crystal & symmetry & functional & magnetic moment per atom [μ_B/atom] \\
\hline
PdPtSi & C2/m & r2SCAN & 0.00 \\